Ge_2Si≡Ge• near SiO$_2$ on relaxed Si$_{0.25}$Ge$_{0.75}$(001), 0.5 Å into the Si0.25Ge0.75 from interface 2, total charge 0, reaction: Ge-H + H′2 → Ge-H′ + HH′ / HISS (remark: one path at one site in one model; the same calculation in HSE06 missed its lab check) / relative energy of the initial configuration (zero: neutral passivated defect alone + gaseous H$_2$): 0.04 eV / energy of the transition state with respect to a lone neutral passivated site and a free H$_2$ molecule: 3.22 eV / final-state energy relative to the isolated neutral passivated site and gas-phase H$_2$: 0.70 eV